| Crystal | Symmetry | Case | Functional | Remark | Result |
|---|---|---|---|---|---|
| trigonal NiGeTeO₆(0001) slab | P3̄1c | - | r²SCAN+U | may be polar | surface energy 2.06 J m⁻² |
| MgTa2O6 | P42/mnm | - | r²SCAN | - | mass density 7.81 g/cc; atomization energy per atom 6.99 eV atom⁻¹ |
| BaTi6O13 | P-1 | Hf on Ba's site | the study of a defect in HSE06 (with r²SCAN's lattice and size correction) | - | HSE06 donor ionization energy 0.17 eV; distance of the deepest charge transition level from the closer band edge, calculated with HSE06 0.84 eV |
| trigonal MgSr₂H₆(0001) slab | P3̄m1 | - | r²SCAN | - | ionization energy 3.91 eV |
| tetragonal Sc₂La₂SrO₇ | I4/mmm | - | DD-r²SCANH with spin-orbit coupling | - | calculated E_gap 5.80 eV |
| Y4InS2 | Cmcm | - | r²SCAN | - | bulk elastic modulus 76 GPa |
| hexagonal Co₄YB | P6/mmm | - | revTPSS | - | calculated E_gap 0.00 eV |
| rhombohedral Ni₃Ca | R3̄m | - | r²SCAN | the magnetic order is undecided | maximum magnetic moment on an individual atom 0.51 μ_B; J_s 0.22 T; magnitude of the spin polarization at the Fermi level 53 %; energetic preference for ferromagnetism over the lowest-lying alternative ordering 3 meV per magnetic atom |
| Cu2BeSnSe4 | I-4 | interstitial Ni | the study of a defect in HSE06 (with r²SCAN's lattice and size correction) | - | HSE06 donor ionization energy 0.44 eV; distance of the deepest charge transition level from the closer band edge, calculated with HSE06 0.44 eV |
| Bi2MgTe4 | R-3m | - | vdW-DF-cx | - | formation energy -0.40 eV atom⁻¹ |
| monoclinic MoTi₅N₆ | C2/m | compare: mixture | LDA against the same mixture relaxed again | - | LDA energy relative to the mixture of competing phases 25 meV/atom |
| AgMg2InTe4 | I-42m | - | r²SCAN+rVV10 | - | mass density 4.83 g/cc; E_hull (compound itself excluded from the hull) 9 meV/atom; atomization energy per atom 3.09 eV atom⁻¹ |
| monoclinic In₃BiS₄ | Cc | As at an interstitial site (Asᵢ) | a hydrogen-like model (on r²SCAN+rVV10's band mass) | a hydrogen-like estimate | donor CTL below the CB minimum 0.01 eV; deepest defect energy level (above the VBM or below the CBM, whichever is closer) 0.01 eV |
| CrB-type nickel monoboride(111) slab | - | spin-restricted | r²SCAN | - | electron work function 5.28 eV |
| trigonal RhNi₂Ba₂ | P3̄m1 | - | r²SCAN | - | formation energy -0.12 eV atom⁻¹ |
| Zr7Ta8MoC16 | P-1 | - | r²SCAN | - | formation energy -0.81 eV atom⁻¹ |